Simulation summary

Compound, Symmetry, Case, Theory, Lowest optical phonon at the zone centre (negative if imaginary) [cm⁻¹], Mean electronic relative permittivity, Long-wavelength refractive index (mean over directions)
CdBeSe2, Cm, pressure: 0.5 GPa, r²SCAN, 39.00, 6.154, 2.481